First-principles data

| Compound | Case | Functional | Remark | Result |
|---|---|---|---|---|
| an isolated pair of neutral Rh and Cd atoms | lowest electronic state found | scalar-relativistic r2SCAN | - | highest occupied orbital energy (1.4 Å apart) -4.19 eV; highest occupied orbital energy (1.5 Å apart) -4.20 eV; highest occupied orbital energy (1.6 Å apart) -4.44 eV; highest occupied orbital energy (1.8 Å apart) -3.90 eV; highest occupied orbital energy (2 Å apart) -3.89 eV; highest occupied orbital energy (2.2 Å apart) -3.89 eV |
| amorphous InGaZnO4 of low density (5.24 g/cm³) | O atom (of a hydroxyl; neighbours In at 2.07 Å (which has 6 O), In at 2.11 Å (6 O); H at 0.977 Å; 0.98 Å from the defect) at an O vacancy holding two H (charge +2; as one H on metal and a hydroxyl; the missing O was bonded to 2 Ga and 2 Zn; nearest metals Ga at 1.8 Å, Ga at 1.9 Å, Zn at 2.6 Å, Zn at 3.4 Å and Zn at 3.6 Å) | r2SCAN ΔSCF | a learned potential made the glass; includes a lasting rearrangement of the glass; without the cell's charged background, about 0.2 eV higher per unit of positive charge | core-level O 1s binding-energy shift (relative to its element's mean in the defect-free film) 0.87 eV |
| O vacancy in a stack of orthorhombic Hf0.5Zr0.5O2 between W(001) electrodes with 6.0 more O per nm² | 1.4 Å from the electrode's outer plane at interface 2, at a site bonded to 1 Hf + 2 W, 7.5×10¹³ per cm² | HSE | one site in one model; the defect moves or rebonds away from this site; includes another atom's leaving its site; not checked against measurements | formation energy at the electrode's Fermi level (against O2 molecules) 3.64 eV; scavenging energy to move this site's O into the electrode (negative if favourable) (between the electrode's inner atoms) 3.93 eV; energy to move this site's O to the nearer interface (negative if favourable) 0.59 eV |
| (110)-oriented silicon in which every top surface atom carries one H atom | etch step (*Si)(*SiH)SiF2 + HF(g) + H2O(g) → (*Si)SiF3 + *SiH2 + H2O(g) (HF breaking the Si-Si chain bond, with H2O as the proton's relay; once the site has reacted with 1 HF), 1.25 nm² cell | HSE06-D3(BJ)//r2SCAN+rVV10 with a ωB97M-V cluster correction | not checked against measurements | co-adsorption energy of both molecules before reaction (negative if bound) -0.74 eV; reaction energy (from the separated reactants to the separated products) -0.70 eV; reaction energy (from the separated reactants to the adsorbed products, before desorption) -0.91 eV; desorption energy of the gaseous product 0.21 eV |
| clean (111) surface of aluminum | O atom (bonded to 3 Al of the surface; one of 2 alike) of reacted O2 (split into 2 × O (on Al)), coverage 0.91 per nm² | PBEsol ΔSCF on r2SCAN+rVV10 geometries | its lab check passed, but had no case like this; other products may be lower | core-level O 1s binding energy (from the Fermi level, calibrated to one measured line) 531.13 eV |
| amorphous gallium-zinc oxide (2:1 Ga:Zn) | H atom (neighbours Ga at 1.58 Å (which has 3 O), Ga at 1.86 Å (4 O); nearest O at 2.42 and 2.44 Å) at interstitial H (charge -1; as H on metal; nearest metals Ga at 1.6 Å, Ga at 1.9 Å, Ga at 2.6 Å, Zn at 2.7 Å and Zn at 3.2 Å) | HSE06 on r2SCAN geometries | such values missed their lab check, which had only other elements; a learned potential made the glass; usually not the lowest form at this charge | quadrupole coupling C_Q of ²H 0.087 MHz; field-gradient asymmetry η 0.24 |
| AuCu3-type Sn3Y | - | r2SCAN + spin-orbit coupling | not checked against measurements | squared Drude plasma energy 53.3 eV² |
| the gas-phase dissociation C2H5F → CH2F + CH3 | parent molecule: fluoroethane | r2SCAN-D4//ωB97X-D3(BJ) | not checked against measurements | bond dissociation energy at 0 K 3.58 eV |